{"formula": "rhombohedral NbSeI", "sg": "#160", "xc": "HSE06", "calculated Eg^dir [eV]": 1.34}
{"formula": "rhombohedral RbOCN", "sg": "#160", "xc": "r2SCAN", "net magnetic moment μ [μ_B/atom]": 0.0}
{"formula": "rhombohedral Ni₆MnO₇", "sg": "#148", "xc": "r²SCAN+U", "volume per atom [Å³/atom]": 9}
{"formula": "tetragonal CaRuSi", "sg": "#129", "xc": "r2SCAN", "density [g cm⁻³]": 4.68, "energy relative to competing phases [meV/atom]": -66, "DOS(EF) [per eV per atom]": 0.32}
{"formula": "rhombohedral DyB₃O₆", "sg": "#148", "xc": "HSE06", "remark": "4f levels left out", "calculated Eg^dir [eV]": 7.03}
{"formula": "tetragonal KZnBi₂", "sg": "#139", "xc": "r²SCAN+rVV10", "volume per atom [Å³/atom]": 32}
{"formula": "trigonal BaPb₂Cl₆", "sg": "#162", "xc": "HSEsol", "net magnetic moment μ [μ_B/atom]": 0.0}
{"formula": "hexagonal TbMgIn", "sg": "#189", "xc": "PBE", "remark": "4f moments left out", "net magnetic moment μ [μ_B/atom]": 0.0}
{"formula": "PbCr2S4", "sg": "Fd-3m", "xc": "r2SCAN", "largest local moment [μ_B]": 2.90, "magnetization [T]": 0.46, "energy gain of the FM state over the most stable alternative spin configuration [meV per magnetic atom]": 21.1}
{"formula": "rhombohedral SrGa₂P₂", "sg": "#166", "xc": "r2SCAN", "net magnetic moment μ [μ_B/atom]": 0.0}
{"formula": "inverse perovskite Sc₃AlN", "xc": "PBE", "volume per atom [Å³/atom]": 17}
{"formula": "monoclinic Cd₂UO₅", "sg": "#15", "xc": "r2SCAN", "bulk modulus K [GPa]": 113}
{"formula": "orthorhombic SrCuScS₃", "sg": "#63", "xc": "r2SCAN", "ε_elec from r2SCAN": 6.90}
{"formula": "monoclinic SnP₂Se₆", "sg": "#5", "xc": "r²SCAN+rVV10", "E_form [eV per atom]": -0.2}
{"formula": "orthorhombic ScRhSi", "sg": "#62", "xc": "r2SCAN", "density [g cm⁻³]": 6.12, "energy relative to competing phases [meV/atom]": -78, "cohesive energy of the solid [eV per atom]": 5.89, "DOS(EF) [per eV per atom]": 0.35}
{"formula": "tetragonal K₂MoCl₄", "sg": "#139", "xc": "r²SCAN+rVV10", "net magnetic moment μ [μ_B/atom]": 0.0}